DFT results

## extra H atom at the dangling bond of a Si atom bound to three C atoms in the vicinity of the Al2O3/4H-SiC(0001) interface, 0.9 Å inside 4H-SiC from interface 1, Al2O3/4H-SiC on the (0001) Si face
r2SCAN results
remark: one site in one model; a lower structure may be missing; the same calculation in HSE06 missed its lab check
binding energy (positive if bound) relative to interstitial H 4.8 Å into the 4H-SiC (Fermi level at the VBM of 4H-SiC): 1.31 eV
binding energy (positive if bound) relative to interstitial H 4.8 Å into the 4H-SiC (Fermi level at mid-gap of 4H-SiC): 3.75 eV
binding energy (positive if bound) relative to interstitial H 4.8 Å into the 4H-SiC (Fermi level at the CBM of 4H-SiC): 2.08 eV